DFT results

[r²SCAN+rVV10] Ru(0001) with 0.25 ML of O in hcp hollows, (2×2), band of the antisymmetric N-C stretch of CH3 bonded to N (mixed with the rock of CH3 bonded to N; the lower in wavenumber of 2 such; 2 modes per cell) at the reacting site after the step Ti(NMe2)4 → Ti(NMe2)3* + NMe2*, 1.0 nm² cell (remark: such values missed their lab check in r2SCAN+rVV10; the product may have lower forms): ω_harm (lowest mode of the band) = 1036 cm⁻¹, position of the band's highest-lying mode in the harmonic approximation = 1042 cm⁻¹
[r²SCAN+rVV10] amorphous SiO₂ surface carrying 4.1 × 10¹⁴ OH/cm², band of the Si-O stretch of OH bonded to Si (mixed with the motion of the slab's own bonds; the lower in wavenumber of 2 such; 4 modes per cell) at the reacting site before the step O-H* + O-Ru(C5H5)* → (O)2Ru* + CpH (earlier: RuCp2 binds at O-H and loses Cp as CpH), 1.5 nm² cell (remark: such values missed their lab check in r2SCAN+rVV10; one small patch, and a learned potential made the glass): ω_harm (lowest mode of the band) = 909 cm⁻¹, position of the band's highest-lying mode in the harmonic approximation = 970 cm⁻¹, ω_harm for an E-field along the surface normal = 956 cm⁻¹, band position (harmonic, electric vector parallel to the surface) = 922 cm⁻¹